Simulation summary

formula, system, functional, remark, thermodynamic threshold (T = 0 K) [eV]
gas-phase ion-pair formation e⁻ + 1-C4H8 → allyl⁺ + CH3⁻ + e⁻, "parent molecule: 1-butene, allyl: allyl radical", B2GP-PLYP-D3(BJ)//ωB97X-D3(BJ), not checked against measurements, 11.11